Simulation summary

Compound  Space group  Functional  Effective mass of electrons [m₀]
Ca3STe2  P6_3/mmc  optPBE-vdW  0.48